Computed values

| Compound | Symmetry | Case | Theory | Work function [eV] |
|---|---|---|---|---|
| tetragonal YScCu | No. 129 | (101) face, 11.1 Å film | HSE06 | 2.79 |